First-principles data

We ran r2SCAN+rVV10 on the reaction Ti-O + NH3 → Ti-NH2 + H-O of one molecule with one Ti-O bond in amorphous TiSi2O6 (at one 1.79 Å bond picked as typical, with the attacked Ti bonded to 4 O, and the leaving O to 1 Si and 1 Ti at an angle of 129° to the bond, before the molecule comes) (remark: a learned potential made the glass) and found that its Bader charge of the attacked Ti is 2.29 e and its Bader charge of the leaving O is -1.36 e.